First-principles data

Within DFT-HSE06, rhombohedral indium gallium oxide InGaO3 (R-3, rhombohedral) is found to have a computed least direct gap of 3.58 eV and a computed band gap with spin-orbit coupling of 3.42 eV. In the lab, InGaO3 (β-Ga2O3 type, C2/m) shows a band gap of 3.3 eV (approximate).
Within DFT-HSE06, monoclinic yttrium bismuth oxide YBi3O6 (P2_1, monoclinic) is found to have a computed least direct gap of 3.21 eV.